Simulation summary

- VRu2Si (P4/mmm): r2SCAN+rVV10 largest spin moment on one atom 1.068 μB